Simulation summary

otherwise clean Si0.5Ge0.5(001)-2×1, strained to the lattice of Si (−2.0%), reaction AsH2* → AsH* + H* (decomposition of an adsorbed fragment; the group's H moves to a surface Si atom that is two bonds from its site, and its As atom bonds to a surface Ge atom that is two bonds from its site) at the two atoms of one dimer (Si-AsH2 and Si-H), 2.36 nm² cell / r2SCAN+rVV10 (remark: a state with two lone dangling bonds may have a lower, spin-polarized form; one random arrangement of the alloy; the reference surface relaxed to a lower form) / zero-point correction to the reaction energy: 0.02 eV